Simulation summary

- α-cristobalite SiO2(101) with 4.9 single silanols per nm², band of the Zn-O stretch of O bonded to Hf and Zn (mixed with the bend of OH bonded to Hf and Si; the lower in wavenumber of 2 such; one mode per cell) at the reacting site after the step Hf-O-H* + ZnEt2 → Hf-O-ZnEt* + C2H6 (earlier: HfCl4 binds at O-H and loses Cl as HCl, then H2O replaces the grafted group's Cl with OH, releasing HCl (three times)), 1.6 nm² cell: GGA-PBEsol (remark: not checked against measurements; another conformer than in r2SCAN+rVV10; the product may have lower forms; less sure, as it couples to atoms that were held; rough, from few k-points) infrared intensity per cell, sum of the two in-plane polarizations 100 km/mol
- adsorbate-free Ru(0001), band of the C-H stretch of CH3 bonded to N (the lower in wavenumber of 2 such; 2 modes per cell) at the reacting site before the step SiMe3* → SiMe2* + Me* (earlier: SiMe3(NMe2) dissociates at its bond to NMe2), supercell cross-section 1.0 nm²: r2SCAN+rVV10 (remark: not checked against measurements) IR band intensity per simulation cell (electric field along the surface normal) 5.6 km/mol
- amorphous InGaZnO₄ with 6.9 OH/nm², band of the bend of OH bonded to Ga and In (mixed with the antisymmetric deformation of SiH3 bonded to O; the higher in wavenumber of 2 such; 2 modes per cell) at the reacting site before the step O-H* + O-SiH3* → (O)2SiH2* + H2 (earlier: SiH3(NiPr2) binds at O-H and loses NiPr2 as HNiPr2), supercell cross-section 1.2 nm²: GGA-PBEsol (remark: not checked against measurements; one small patch, and a learned potential made the glass) IR band intensity per simulation cell (electric field along the surface normal) 21 km/mol
- adsorbate-free Ir(111), band of the antisymmetric Ru-C stretch of CH bonded to two C and Ru (the lower in wavenumber of 2 such; one mode per cell) at the reacting site after the step Ru(EtCp)2 → C14H17Ru* + H* (Ru(EtCp)2 dissociates at a C-H bond of an ethyl's CH3), supercell cross-section 1.0 nm²: r2SCAN+rVV10 (remark: not checked against measurements; the product may have lower forms) IR band intensity per simulation cell (electric field along the surface normal) 0.5 km/mol
- β-Si₃N₄(0001) covered with NH₂ (6.0 nm⁻²) and NH (6.0 nm⁻²), band of the antisymmetric N-H stretch of weakly hydrogen-bonded NH2 bonded to Si (the higher in wavenumber of 2 such; one mode per cell) at the reacting site after the step N-H* + HfI4 → N-HfI3* + HI, supercell cross-section 1.5 nm²: GGA-PBEsol (remark: not checked against measurements; the product may have lower forms; rough, from few k-points) infrared intensity per cell, sum of the two in-plane polarizations 290 km/mol
- hydroxylated α-Al₂O₃(0001) slab bearing 15.3 bridging OH per square nanometer of surface, band of the bend of CH bonded to two C (mixed with the C-C stretch of CH bonded to two C; antisymmetric deformation of CH3 bonded to C; the highest in wavenumber of 7 such; one mode per cell) at the reacting site after the step O-H* + Hf(MeCp)2Me(OMe) → O-Hf(MeCp)2(OMe)* + CH4, supercell cross-section 1.4 nm²: GGA-PBEsol (remark: not checked against measurements; the product may have lower forms; rough, from few k-points) infrared intensity per cell, sum of the two in-plane polarizations 9.4 km/mol
- adsorbate-free Au(111), band of the rock of CH3 bonded to N (the 2nd highest in wavenumber of 4 such; one mode per cell) at the reacting site after the step SiMe3(NMe2) → SiMe3* + NMe2*, supercell cross-section 1.2 nm²: rev-vdW-DF2 (remark: not checked against measurements; the real surface's full reconstruction is left out; the product may have lower forms) IR band intensity per simulation cell (electric field along the surface normal) 0.0 km/mol
- H/Si(001)-(2×1) (fully covered apart from the reacting sites), band of the rock of SiH2 bonded to Cl and Sn (one mode per cell) at the reacting site after the step SiH2Cl2(g) → SiH2Cl* + Cl* (at the two atoms of one dimer (bare Si and bare Sn)), supercell cross-section 2.4 nm²: r2SCAN+rVV10 (remark: not checked against measurements; the product may have lower forms) IR band intensity per simulation cell (electric field along the surface normal) 0.1 km/mol
- adsorbate-free Mo(110), band of the bend of SiH bonded to three Mo (the higher in wavenumber of 2 such; one mode per cell) at the reacting site before the step Cl* + SiH3* → SiH3Cl (earlier: SiH3Cl dissociates at its bond to Cl), supercell cross-section 1.1 nm²: GGA-PBEsol (remark: not checked against measurements) IR band intensity per simulation cell (electric field along the surface normal) 0.0 km/mol
- p(2×2) asymmetric-dimer phase of bare Ge(100), band of the C-H stretch of CH3 bonded to C (one mode per cell) at the reacting site after the step Hf(NEtMe)4 → Hf(NEtMe)3* + NEtMe*, supercell cross-section 1.3 nm²: GGA-PBEsol (remark: not checked against measurements; another conformer than in r2SCAN+rVV10; the product may have lower forms; rough, from few k-points) infrared intensity per cell, sum of the two in-plane polarizations 3.7 km/mol
- bare Cu(111), band of the scissor of CH2 bonded to C and S (one mode per cell) at the reacting site after the step EtSH → SEt* + H* (EtSH dissociates at a bond to H), 0.9 nm² cell: rev-vdW-DF2 (remark: not checked against measurements; the product may have lower forms) IR band intensity per simulation cell (electric field along the surface normal) 0.2 km/mol
- hydroxylated m-HfO₂(1̄11) surface (OH coverage: 2.3 nm⁻² terminal, 2.3 nm⁻² bridging), band of the O-H stretch of OH bonded to Hf (one mode per cell) at the reacting site before the step O-H* + TaCl5 → O-TaCl4* + HCl, supercell cross-section 1.3 nm²: r2SCAN+rVV10 (remark: not checked against measurements) IR band intensity per simulation cell (electric field along the surface normal) 13 km/mol
- H₂S/zb-ZnS(110) (one molecule per top-layer Zn, 1/3 dissociated into SH and H), band of the torsion of SH bonded to Zn (mixed with the torsion of SH2 bonded to Zn; one mode per cell) at the reacting site before the step S-H* + HfCl4 → S-HfCl3* + HCl, supercell cross-section 1.2 nm²: r2SCAN+rVV10 (remark: not checked against measurements; less sure, as it couples to atoms that were held) IR band intensity per simulation cell (electric field along the surface normal) 0.1 km/mol
- adsorbate-free Al(111), band of the umbrella of CH3 bonded to Si (3 modes per cell) at the reacting site before the step SiMe3* → SiMe2* + Me* (earlier: SiMe3(NMe2) dissociates at its bond to NMe2), supercell cross-section 1.1 nm²: r2SCAN+rVV10 (remark: not checked against measurements) IR band intensity per simulation cell (electric field along the surface normal) 5.6 km/mol
- hydroxylated h-La₂O₃(0001) (10.0 OH nm⁻²), band of the O-H stretch of OH bonded to two La (one mode per cell) at the reacting site after the step O-H* + HfCl4 → O-HfCl3* + HCl, supercell cross-section 1.2 nm²: GGA-PBEsol (remark: not checked against measurements; one of several forms of this termination; the product may have lower forms; rough, from few k-points) infrared intensity per cell, sum of the two in-plane polarizations 1.9 km/mol
- clean monoclinic ZrO₂(1̄11) surface, band of the rock of CH3 bonded to Si (the higher in wavenumber of 2 such; 3 modes per cell) at the reacting site after the step SiMe3(NMe2) → SiMe3* + NMe2*, supercell cross-section 1.3 nm²: r2SCAN+rVV10 (remark: not checked against measurements; the product may have lower forms) IR band intensity per simulation cell (electric field along the surface normal) 6.3 km/mol